DFT results

compound  symmetry  case  theory  result
SrNbO₃F  Cmc2₁, No. 36  -  r2SCAN meta-GGA  net magnetization 0.00 Bohr magnetons per atom
YbAu₂  I4/mmm, No. 139  -  r2SCAN meta-GGA  theoretical electronic band gap 0.00 eV
NbOBr₂ (niobium oxide dibromide)  C2, No. 5  gap: HSE06, wavelength: 473, thickness: 500  r2SCAN+D4  theoretical Kane parameter Ep for the transition across the lowest direct bandgap 0.00 eV
BaCaNb4O8  P-1  temperature: 300  r2SCAN meta-GGA  r2SCAN Boltzmann-transport lattice thermal conductivity κl along the best-conducting direction at 300 K 19.31 W/(m·K); lattice contribution to the thermal conductivity at 300 K (directional average, single isotope per element, r2SCAN + BTE) 13.90 W/(m·K); 4-phonon to total scattering rate ratio for heat-carrying modes (phonon BTE, r2SCAN, 300 K) 3 %; MFP below which phonons contribute 50% of κ_lat at 300 K (r²SCAN, BTE) 27.3 nm